Calculated properties

Compound  Case  Method  Remark  Shortest bond length Ru-Al [Å]  Longest bond length Ru-Al [Å]  Shortest bond length Ru-Ru [Å]  Longest bond length Ru-Ru [Å]  Bond length Ru-N (to the adsorbate) [Å]
clean RuAl(110)  surface Ru atom (bonded to 6 Al and 4 Ru, and to N of the adsorbate; 0.2 Å above the adsorbate-free surface's top heavy atom) beside reacted N2O (split into N2 (on Ru) and O (on Al and Ru)), coverage 1.00 per nm²  r²SCAN+rVV10  other products may be lower  2.49  2.70  3.01  3.12  1.96